First-principles data

UIrSi (space group Pnma, No. 62)
functional: r²SCAN
largest atom-resolved magnetic moment: 2.21 μB
μ_0M_s: 0.00 T
absolute spin polarisation at the Fermi level: 0.0 %
E(lowest non-FM order) − E(FM): -28 meV per magnetic atom